Calculated properties

Calculations on the point defect Sb<sub>P</sub> (next to 3 Mn and 6 Ni) in MnNiP (P-62m, No. 189) (substituted fraction x = 1/9) with LDA yield an average DOS within approximately ±0.4 eV of the Fermi level of 0.803 states/eV per atom, a spin polarisation near the Fermi level of -32.23 %, a total magnetic moment per cell of 18.72 Bohr magnetons and a maximum local spin moment of 2.134 Bohr magnetons.

Calculations on a (100) slab of Cu<sub>6</sub>Zn (C2/m, No. 12) (slab thickness = 15.4 Å) with PBEsol yield a mean NN distance of 2.507 angstrom, a slab thickness between the outermost nuclei of 14.47 angstrom and a shortest interatomic distance of 2.471 angstrom.

Calculations on the (010) surface of GaAl3PAs3 (Cm) (10.0 Å film) with SevenNet-0 (machine-learned potential) yield a surface energy per unit area of 0.64 J/m2.

With HSE06@PBE, we obtain for a (110) slab of antifluorite sodium selenide (slab thickness = 19.4 Å) a theoretical VBM–CBM gap of 2.75 eV.